First-principles data

Formula & Space group & Case & Functional & Remark & Surface energy γ [J m⁻²] \\
\hline
InNbTa(100) slab & I4mm & thickness t = 8.7 Å & optB86b-vdW & doubtful: it includes the strain energy of another functional's geometry & 2.4 \\
YGa3Al2 & P-3m1 & (11-20) surface, 11.3 Å film & r²SCAN & - & 1.0 \\
Co$_{3}$Ti$_{2}$Y(110) slab & P4/mmm & thickness t = 4.2 Å & HSE06 & doubtful: it includes the strain energy of another functional's geometry & 1.7 \\
Te$_{2}$Zr(010) slab & C2/m & thickness t = 7.7 Å & r²SCAN & - & 0.8 \\
AgCa$_{3}$Pd$_{2}$(110) slab & P4/mmm & thickness t = 10.0 Å & HSE06 & doubtful: it includes the strain energy of another functional's geometry & 0.6 \\
Al$_{2}$As$_{5}$B$_{2}$Ga(11$\bar{2}$0) slab & R3m & thickness t = 5.6 Å & PBEsol & - & 0.7 \\
Cs$_{4}$O$_{4}$Ru(010) slab & C2/m & thickness t = 13.2 Å & BEEF-vdW & doubtful: it includes the strain energy of another functional's geometry & 0.4 \\
AuBaGa$_{2}$(11$\bar{2}$0) slab & R$\bar{3}$m & thickness t = 8.8 Å & PBEsol & - & 0.7 \\
C$_{2}$Hf$_{3}$NbSi$_{2}$(11$\bar{2}$0) slab & P3m1 & thickness t = 6.4 Å & r²SCAN & - & 2.3 \\
TiGeN2O & Cc & (010) surface, 6.0 Å film & r²SCAN & - & 1.5 \\
C$_{4}$Hf$_{5}$N(001) slab & I4/m & thickness t = 9.2 Å & r²SCAN & - & 1.8 \\
AgCaLaSe$_{3}$(001) slab & P2$_{1}$/m & thickness t = 17.9 Å & MACE-MPA-0 (machine-learned potential) & - & 0.3 \\